Simulation summary

compound & space group & system & functional & result \\
\hline
TaMoS4 (tantalum molybdenum sulfide) & P-6m2, #187 & lattice parameters set to TaMoSe4 values & r2SCAN+rVV10 & DOS near E_F (about ±0.2 eV) 0.403 states/eV per atom \\
In3Te2S & I4/mmm, #139 & external pressure of 1.5 GPa & PBEsol & DOS near E_F (about ±0.2 eV) 0.427 states/eV per atom \\
TbRhSi3 & I4mm & -1.5% biaxial strain in the (001) plane & PBE & DOS near E_F (about ±0.2 eV) 2.081 states/eV per atom; DOS spin polarization near E_F -86.98 %; largest atomic spin magnetic moment 5.709 μB; ΔE vs. the undeformed cell 34.75 meV atom⁻¹; average in-plane stress (tensile positive) -2.791 GPa \\
intermetallic ScHf2Nb & Pmm2, #25 & under biaxial strain of -2% in the (001) plane & PBEsol & DOS near E_F (about ±0.2 eV) 1.005 states/eV per atom; Fermi velocity averaged over the Fermi surface 2.771 10⁵ m/s; ΔE vs. the undeformed cell 9.865 meV atom⁻¹; average in-plane stress (tensile positive) -3.794 GPa \\
intermetallic Mo6GaBi & Pm-3, #200 & - & WC & DOS near E_F (about ±0.2 eV) 0.536 states/eV per atom \\
Ca3In & Fm-3m & - & r²SCAN & DOS near E_F (about ±0.2 eV) 0.668 states/eV per atom; Fermi velocity averaged over the Fermi surface 4.186 10⁵ m/s \\
NbW3 & Cmmm & +3% biaxial strain in the (001) plane & PBEsol+SOC & DOS near E_F (about ±0.2 eV) 0.410 states/eV per atom \\
Li2Si & R-3m & -3% uniaxial strain along [0001] & PBE+D2 & DOS near E_F (about ±0.2 eV) 0.195 states/eV per atom \\